DFT results

## PbMg$_{2}$Se$_{3}$ in P2$_{1}$/m, monoclinic
M06-SX results
calculated E$_{g}$^dir: 2.519 eV

## Sn$_{4}$Si$_{9}$C in Cm, monoclinic, +0.8% uniaxial strain along [001]
DFT (r2SCAN) results
total energy per atom referenced to zero strain: 0.652 meV per atom
uniaxial stress (+ tensile, − compressive): 1.230 GPa

## Fe2Rh3Au2P in Pbam
DFT-PBE results
lattice parameter a: 5.119 Å
unit-cell edge length b: 10.53 Å
c lattice constant: 4.323 Å

## Pd2Sb in Cmc21
SOGGA results
DOS near E$_{F}$ (about ±0.4 eV): 0.274 states/eV per atom

## TaNb$_{2}$AsO$_{10}$ in Cm, monoclinic, at 8 GPa
r2SCAN0 results
calculated E$_{g}$^dir: 5.323 eV

## Ga$_{7}$PAs$_{4}$Sb$_{2}$ in R3m, rhombohedral, on the lattice of In7PAs4Sb2
DFT-PBEsol results
G$_{VRH}$: 25.81 GPa
VRH Young's modulus: 53.19 GPa
elastic stiffness c11: 54.12 GPa
elastic stiffness c12: 3.90 GPa
elastic stiffness c13: -0.68 GPa
elastic stiffness c33: 56.68 GPa

## pyrite-type lead(IV) oxide
HSE12s results
calculated band gap: 0.00 eV
experimental value: PbO2 (β, P42/mnm): optical gap 1.7 eV

## CsMg$_{4}$SbAs$_{2}$ in P4/mmm, tetragonal, +2% biaxial strain in the (100) plane
hybrid DFT (HSE06) results
c lattice constant: 11.38 Å
ρ: 3.473 g cm⁻³
mean nearest-neighbour distance: 2.862 Å
shortest Mg nearest-neighbour distance: 2.630 Å
maximum first-shell bond length around magnesium: 3.247 Å
perpendicular strain ε$_{⊥}$ along the (100) normal: -0.520 %

## Y$_{6}$CoBiSb in P$\bar{6}$, hexagonal, +3% biaxial strain in the (10-10) plane
PET-MAD-S 1.6 (machine-learned potential) results
average volume per atom: 28.2 A^3/atom

## GeSeTe, two-dimensional (2D) nanosheet, -0.5% biaxial strain in its plane
DFT (r2SCAN) results
mean nearest-neighbour distance: 2.650 Å
distance between the outermost atomic planes: 3.269 Å
shortest Te nearest-neighbour distance: 2.806 Å
maximum first-shell bond length around tellurium: 2.806 Å

## Co$_{2}$NiAl$_{3}$ in P3m1, trigonal
v2-sregTM results
magnetic moment per atom: 0.59 μB per atom

## LiTiPtGa in F$\bar{4}$3m, cubic, on the lattice of LiZrPtGa
DFT (LDA) results
CBM effective mass: 0.78 m₀